Compound  Symmetry  Case  Theory  Remark  Result
amorphous Ga-Zn mixed oxide with a molar Ga-to-Zn ratio of 2:1  -  Ga atom (bonded to 4 O; 2.41 Å from the defect) at an O vacancy holding one H (charge +1; as H on metal; the missing O was bonded to 3 Ga; nearest metals Ga at 1.9 Å, Ga at 2.4 Å, Ga at 2.6 Å, Ga at 3.0 Å and Zn at 3.3 Å)  LAK on r2SCAN geometries  such values missed their lab check; a learned potential made the glass; includes a lasting rearrangement of the glass  gallium-71 quadrupolar coupling C_Q 28.0 MHz
vapor-phase conversion of RhCl(PF3) into Rh(C2H5)ClI(PF3) via CH3CH2I oxidative addition  -  -  ωB97X-D3(BJ)  -  Δ‡S at 298 K and 1 bar (triplet path, vs. separated reactants) -166.0 J/(mol K); ΔZPVE from separated reactants to the transition state on the triplet PES -4.3 kJ/mol
hexagonal Co  P63/mmc  random substitution of cobalt by silicon, defect-to-lattice-site ratio 3.1:100, initial spin moments aligned parallel  PBEsol  -  site-averaged absolute magnetic moment 1.46 μ_B; largest local magnetic moment magnitude 1.58 μ_B
3-atom In cluster on the unpassivated (001) surface of β-Mo2N-type tetragonal W2N  -  most stable flat-lying geometry  PBEsol  the surface is metastable, as it has a lower form  d_min(In-In) in the cluster 3.21 Å; nearest-neighbour distance to surface N 2.38 Å; Bader charge transfer from the cluster to the support (positive when the cluster loses electrons) 0.09 e; Hirshfeld-partitioned net spin moment on the supported cluster 0.0 μ_B; binding energy of the cluster to the surface, relative to the free cluster in the same frozen geometry (positive if bound) 7.31 eV
clean (110) facet of W  -  reaction HfCl4 → HfCl3* + Cl* at a full inhibitor layer of 2,2,6,6-tetramethyl-3,5-heptanedione (enol) (bound by Hthd → C11H19O2* + ½ H2; 1.3 per nm²), A = 1.48 nm² per cell  optB88-vdW//r2SCAN+rVV10  not checked against measurements; the top may be a constrained point on the way into the layer  ΔETS (vs. separated reactants) 0.16 eV; ΔE‡ shift of the TS level by the inhibitor (inhibited − uninhibited, best site on each) 2.61 eV
t-HfO2 (001) slab in vacuum (P42/nmc, 6 cation layers)  -  indexed with a = 3.6 Å, b = 3.6 Å, c = 5.2 Å, clean slab biaxially strained by -1.5%  HSE06 on r2SCAN+rVV10 geometries  this method missed its lab check; the k-mesh can miss a band edge  E_vac − E_VBM(bulk) averaged over both surfaces 9.05 eV
gaseous SbMe2(NHMe)⁻  -  doublet, anion of: dimethyl(methylamido)antimony  ωB97X-D3(BJ)  the ion is at best metastable  shortest center-to-ligand Sb-C distance 2.176 Å; center-to-ligand d_max(Sb–C) 2.276 Å; Sb–N interatomic distance 2.266 Å; bond angle ∠(C–Sb–C) 85 °; smallest ∠(C–Sb–N) 84 °; max. bond angle C-Sb-N 139 °
isolated He⁰–S⁰ atom pair  -  b = 0 trajectory on the lowest electronic state found, as a function of relative translational energy  scalar-relativistic CCSD(T)  not checked against measurements  closest-approach distance at 1 eV 1.847 Å; closest-approach distance at 3 eV 1.215 Å; closest-approach distance at 10 eV 0.930 Å; closest-approach distance at 30 eV 0.730 Å; closest-approach distance at 100 eV 0.523 Å; closest-approach distance at 300 eV 0.3395 Å
bare Ir(111)  -  Si atom (in C3H9Si; bonded to 3 C, and to Ir of the surface) of reacted SiHMe3 (split into C3H9Si (on Ir) and H (on Ir)), coverage 0.98 per nm²  PBEsol ΔSCF on r2SCAN+rVV10 geometries  not checked against measurements; other products may be lower  core-level Si 2p3/2 binding-energy shift (relative to Si bonded to H and 3 C in gaseous SiHMe3, after adding the adsorbate-free surface's work function) -1.31 eV
the gas-phase dissociation WF3Cl2⁻ → WF3Cl⁻ + Cl  -  -  ωB97M-V//ωB97X-D3(BJ)  not checked against measurements  energy change on dissociation at 0 K 4.02 eV
an interstitial H2 molecule in amorphous InGaZnO4 (cooled at 3 K/ps)  -  -  HSE06 (relaxed in HSE06)  a learned potential made the glass; not checked against measurements  standard deviation across sites next to voids of the minimum single-hop activation energy for H2 → M–H + OH (q = 0) 0.25 eV; spread (1σ) over sites adjacent to voids in the lowest barrier for an elementary H2 diffusion step at charge 0 0.38 eV
hexagonal CSi  P63mc  1/3[1-100](0001) slip, 6H, glide-set plane  r2SCAN  -  length of the slip vector, b 1.777 Å
polar Pca2₁ HfO2 containing Dy on 6.25% of cation sites together with compensating O-site vacancies on 1.56% of O sites  -  fully relaxed (zero stress), one Hf30Dy2O63 SQS realization, single ferroelectric domain, Voigt axes 1 ∥ long lattice vector and 3 ∥ P counted from fluorite  PBEsol  not checked against measurements  piezoelectric coefficient d33 -2.1 pm/V; piezoelectric coefficient d31 -2.1 pm/V; piezoelectric coefficient d32 -2.1 pm/V; piezoelectric coefficient d15 -2.4 pm/V; piezoelectric coefficient d24 7.6 pm/V; effective d33,f of a film clamped by its substrate, along c -3.45 pm/V
OH-functionalized Si(100)-(2×1) with one OH/H pair on each dimer, identically oriented throughout the row  -  reaction O-H* + AlMe3 → O-AlMe2* + CH4 (first ligand exchange), in-plane supercell area of 1.18 nm²  transition-state theory on r2SCAN+rVV10  this method missed its lab check on barriers  log10(k/s⁻¹) from the adsorbed state at 100 °C 6.6; log10(k/s⁻¹) from the adsorbed state at 200 °C 8.2; log10(k/s⁻¹) from the adsorbed state at 300 °C 9.3; log10(k/s⁻¹) from the adsorbed state at 400 °C 10.0
gas-phase elimination of an atomic chlorine anion from SiCl4⁻ to leave SiCl3  -  -  ωB97M-V//ωB97X-D3(BJ)  not checked against measurements  energy change on dissociation at 0 K 1.81 eV
amorphous Al2O3 with 7.2 OH per nm²  -  Hf(NO3)4 adsorbed, 1.11 nm² cell  transition-state theory on rev-vdW-DF2//r2SCAN+rVV10  not checked against measurements; includes a surface proton's move; one patch of a glass that a learned potential made; the slab has a lower form  Arrhenius E_des for intact molecular desorption at 250 °C 1.84 eV; log10 of the first-order rate constant for molecular desorption in s⁻¹ at 150 °C -2.0; log10 of the first-order rate constant for molecular desorption in s⁻¹ at 250 °C 2.2; log10 of the first-order rate constant for molecular desorption in s⁻¹ at 350 °C 5.0; log10 of the first-order rate constant for molecular desorption in s⁻¹ at 450 °C 7.0
gas-phase dissociative ionization e⁻ + ZnEt2(NMe3) → ZnEt2⁺ + NMe3 + 2 e⁻  -  -  B2GP-PLYP-D3(BJ)//ωB97X-D3(BJ)  not checked against measurements  thermodynamic threshold (T = 0 K) 8.55 eV
COS adsorbed on hydroxylated anatase TiO2(001), with 4.7 terminal OH per nm²  -  coverage 0.78 per nm², intact  HSE06-D3//r2SCAN+rVV10  not checked against measurements; the real surface's reconstruction is left out  adsorption energy (negative if bound) -0.49 eV
Cu  Fm-3m  N-N pair (interstitial N), 108-site supercell, 4.37 Å apart, sharing no host neighbours, each N beside 6 Cu  PBEsol on rescaled r2SCAN geometries  not checked against measurements; may not be converged with the k-mesh  binding energy (positive for attraction) 0.001 eV
HfO2:Sm (6.25 cat%) in the monoclinic P21/c phase with compensating V_O on 1.56% of sites  -  zero external stress, random alloy modelled by one Hf30Sm2O63 SQS  HSE06 on r2SCAN+rVV10 geometries  not checked against measurements; 4f levels left out  calculated bandgap energy (counting any defect levels) 5.49 eV
wurtzite OZn  P63mc  Bi atom occupying a Zn lattice site (BiZn), lowest-energy configuration for each charge state  DD-r2SCAN  not checked against measurements  double donor level (+2/+1) above Ev 0.77 eV; pressure coefficient of the (+2/+1) transition level relative to the valence band maximum -14 meV/GPa; shift per unit pressure of the (+2/+1) trap depth measured from the conduction band edge, EC − ET 29 meV/GPa
C  Fd-3m  Al on C's site, net spin 2 μB at charge +1 and 1 μB at charge 0  DD-r2SCAN  -  mass-weighted displacement ΔQ between charge states +1 and 0 0.41 amu^½ Å; maximum ionic displacement between the +1 and 0 charge states 0.04 Å
additional F atom in a-Mo2C  -  in one cell, at the highest saddle of the easiest endless path, with nearby atoms Mo 2.04, Mo 2.06, Mo 2.24, Mo 2.36, Mo 2.49 Å away  r2SCAN  a learned potential made the glass  imaginary vibrational frequency of F in the fixed host (lowest of three modes) 126 cm⁻¹; frozen-host F vibrational frequency ν2 (second of three in ascending order) 371 cm⁻¹; F vibrational frequency (frozen host, highest of three modes) 593 cm⁻¹
gaseous InOBr⁺  -  doublet, rearranged, cation of: bromooxoindium  ωB97X-D3(BJ)  -  zero point energy (ZPE) 0.063 eV
bare Ge(100) p(2×2) surface with tilted dimers  -  B atom (in B2H6; bonded to 4 H) of reacted B2H6 (rearranged), adsorption density 0.78 nm⁻²  HSE06 ΔSCF on r2SCAN+rVV10 geometries  its lab check passed, but had no case like this; other products may be lower  EB(B 1s) (adsorbate-free surface E_vac = 0, calibrated to one experimental line) 193.55 eV
isolated O⁰–La⁰ atom pair  -  b = 0 trajectory on the lowest electronic state found, as a function of relative translational energy  scalar-relativistic Hartree-Fock  not checked against measurements; the basis may hold a barely bound electron too tightly  closest-approach distance at 3000 eV 0.3129 Å
gaseous Hf(NCO)3  -  name: tris(isocyanato)hafnium  ωB97X-D3(BJ)  -  zero point energy (ZPE) 1.071 eV
non-crystalline In–Ga–Zn oxide with [In]:[Ga]:[Zn] = 10:1:1  -  O atom (bonded to 3 In; 3.08 Å from the defect) at an O vacancy (charge 0; the missing O was bonded to 3 In; nearest metals In at 1.8 Å, In at 1.8 Å, In at 3.0 Å, In at 3.2 Å and In at 3.5 Å)  HSE06 on r2SCAN geometries  such values missed their lab check; a learned potential made the glass  C_Q(¹⁷O) 5.38 MHz
breaking of the Ge-Si bond in a cluster model of SiGe, Ge(SiH3)(OH)2-SiH3, on reaction with F⁻ in the aqueous phase  -  microsolvated by 2 extra waters, 1 mol/L etchant, associative route  ωB97M-V/C-PCM//B3LYP-D4  this method missed its lab check; the change with temperature is unreliable; ωB97M-V's barriers for Ge and SiGe are far above those from measured etch rates  decadic logarithm of the Eyring–Polanyi rate per bond in s⁻¹ at 80 °C with etchant at 1 mol dm⁻³ -2.8
H-free amorphous silicon oxycarbide with 9 at.% C (Si42C10O64 model)  -  one Cl2 molecule, most favorable site in one cell, center to nearest glass atom 3.33 Å before insertion, shortest contact after insertion 2.76 Å for Cl–O  PBE0-D3(BJ) on r2SCAN+rVV10 geometries  not checked against measurements; the glass is a bond-switching model; for the intact gas, which may also react with the glass  E_sol (vs. free gas, < 0 if bound) -0.58 eV
the gas-phase ion-pair formation e⁻ + Ru(dmbd)(CO) → Ru(dmbd)⁻ + CO⁺ + e⁻  -  dmbd: 2,3-dimethylbutadiene  ωB97M-V//ωB97X-D3(BJ)  not checked against measurements  thermodynamic threshold (T = 0 K) 16.04 eV
non-crystalline In–Ga–Zn oxide with [In]:[Ga]:[Zn] = 2:2:1  -  Ga atom (bonded to 5 O at 1.86 to 2.13 Å) (the higher in coupling of 2 such), quenched, defect-free, sample ID 5  r2SCAN with semicore states  such values missed their lab check; a learned potential made the glass  gallium-71 quadrupolar coupling C_Q 12.5 MHz